Calculations on C substituting for N (next to 6 Hf) in Hf2ZrTiN4 (space group P3m1) (1 in 16) with r2SCAN meta-GGA yield a substitution energy of 1.9 eV.